We ran r²SCAN+rVV10 on polar orthorhombic (Pca21) HfO2 with Se on 6.25% of the anion sites (stress-free, Hf32O60Se4 cell, lowest unconstrained path found for polarization reversal in 32 formula units) and found that its VTS per cation is 34.58 Å³ and its calculated band gap (at the transition state) is 2.68 eV.
We ran r²SCAN+rVV10 on cation–anion codoped Pca2₁ ZrO2 (La on 6.25% of cation sites, H on 3.12% of anion sites) (unstressed, disorder represented by a single Zr30La2O62H2 quasirandom cell) and found that its cell volume normalised by the number of cation sites is 34.50 Å³ and its average polar distortion amplitude per anion, measured from the fluorite positions is 0.280 angstrom.